{"formula": "cubic BaNiSb (001) surface", "sg": "P2_13", "case": "13.6 Å thick film", "xc": "HISS", "remark": "doubtful: it includes the strain energy of another functional's geometry", "surface energy [J/m²]": 0.6}
{"formula": "pyrite-type rhodium dioxide (111) surface", "case": "8.3 Å thick film", "xc": "GGA-PBEsol", "surface energy [J/m²]": 1.5}
{"formula": "orthorhombic gallium monoxide (GaO)", "sg": "Immm", "case": "(010) slab, 6.0 Å thick film", "xc": "HSE", "surface energy [J/m²]": 0.5}
{"formula": "Mg2Sc2MnS6", "sg": "C2/m", "case": "(110) surface, 10.4 Å film", "xc": "PET-OMat-S (machine-learned potential)", "surface energy [J/m²]": 0.6}
{"formula": "Pb3SnSe4", "sg": "I4/mmm", "case": "(100) surface, 9.1 Å film", "xc": "DFT-LDA", "remark": "doubtful: it includes the strain energy of another functional's geometry", "surface energy [J/m²]": 0.3}
{"formula": "tetragonal RhPt5Pd4 (110) surface", "sg": "P4/mmm", "case": "7.8 Å thick film", "xc": "PET-MAD-S 1.6 (machine-learned potential)", "surface energy [J/m²]": 2.0}
{"formula": "trigonal Ni2AgIn (10-10) surface", "sg": "P-3m1", "case": "10.2 Å thick film", "xc": "r²SCAN+rVV10", "remark": "doubtful: it includes the strain energy of another functional's geometry", "surface energy [J/m²]": 1.6}
{"formula": "monoclinic GaAl4P4As (010) surface", "sg": "Cm", "case": "7.8 Å thick film", "xc": "PET-OMat-S (machine-learned potential)", "surface energy [J/m²]": 0.8}
{"formula": "rhombohedral Mg3Ga (0001) surface", "sg": "R-3m", "case": "9.9 Å thick film", "xc": "GGA-PBEsol", "surface energy [J/m²]": 0.6}
{"formula": "monoclinic Y5ScN6 (010) surface", "sg": "C2/m", "case": "15.3 Å thick film", "xc": "r²SCAN+rVV10", "surface energy [J/m²]": 2.5}
{"formula": "tetragonal Ru2PtNiAl4 (110) surface", "sg": "P4mm", "case": "4.3 Å thick film", "xc": "MACE-MPA-0 (machine-learned potential)", "surface energy [J/m²]": 1.8}
{"formula": "monoclinic CuAl11 (100) surface", "sg": "C2/m", "case": "21.7 Å thick film", "xc": "r²SCAN", "surface energy [J/m²]": 0.8}